{"formula": "FePt2Ni9", "sg": "Cmmm", "case": "+4.5% (001) biaxial strain", "xc": "DFT (PBE)", "D(E) averaged from about 0.4 eV below to about 0.4 eV above EF [states/eV per atom]": 1.330, "spin polarization ratio near the Fermi energy [%]": -57.60, "highest spin moment of any atom [Bohr magnetons]": 2.919, "E(ε) − E(0) [meV per atom]": 27.36, "mean in-plane stress σ∥ (positive = tensile) [GPa]": 7.403}
{"formula": "MnFePt", "sg": "Fmm2", "xc": "DFT (PBEsol)", "D(E) averaged from about 0.4 eV below to about 0.4 eV above EF [states/eV per atom]": 1.174, "highest spin moment of any atom [Bohr magnetons]": 2.422}
{"formula": "Nb2Mo2SSe7", "sg": "P3m1", "xc": "r²SCAN+rVV10", "D(E) averaged from about 0.4 eV below to about 0.4 eV above EF [states/eV per atom]": 0.365}
{"formula": "InAgO", "sg": "Cmme", "xc": "DFT (PBEsol)", "remark": "doubtful: the average over energy may be far from the value at the Fermi level itself, and can even change the other way", "D(E) averaged from about 0.4 eV below to about 0.4 eV above EF [states/eV per atom]": 0.136}